| Formula | Space group | Case | Theory | Result |
|---|---|---|---|---|
| SbNbC2 | - | two-dimensional crystal | LDA | directional harmonic mean hole mass ⟨1/mh*⟩⁻¹ 0.666 mₑ |
| BiCd2 | Fmmm | - | PBE | enthalpy of formation 0.08 eV per atom |